According to r2SCAN+rVV10, a freestanding (111)-oriented monoclinic ZrO2 (P21/c) thin film with a thickness of 6 cation layers (clean surface) (remark: not checked against measurements) has a bond length averaged over cation layer 1 as counted from each of the two surfaces of 2.115 Å, a bond length averaged over cation layer 2 as counted from each of the two surfaces of 2.139 Å and a bond length averaged over cation layer 3 as counted from each of the two surfaces of 2.141 Å. At the r2SCAN+rVV10 level, a freestanding (111)-oriented Hf0.5Zr0.5O2 thin film 5 cation layers thick, cut from the ferroelectric orthorhombic Pca2_1 phase (polar axis c, Hf and Zr in alternate planes, at +3% biaxial strain, with 1 × (OH⁻ added on the positive face and H⁺ added on the negative face) per 48 Å² cell) (remark: not checked against measurements) shows a mean bond length in cation plane 1 from the P+ surface of 2.126 Å, a mean bond length in cation plane 2 from the P+ surface of 2.146 Å, a mean bond length in cation plane 3 from the P+ surface of 2.150 Å, a mean bond length in cation plane 4 from the P+ surface of 2.151 Å and a mean bond length in cation plane 5 from the P+ surface of 2.129 Å. According to r2SCAN+rVV10, a freestanding (111)-oriented HfO2 thin film 2 cation layers thick, cut from the ferroelectric orthorhombic Pca2_1 phase (P along [001], double-sided H2O adsorption (4 per face) with 1 H⁺ removed at P+ and re-adsorbed at P−, all per 45 Å² cell) (remark: not checked against measurements) has a mean bond length in cation plane 1 from the P+ surface of 2.137 Å and a mean bond length in cation plane 2 from the P+ surface of 2.130 Å.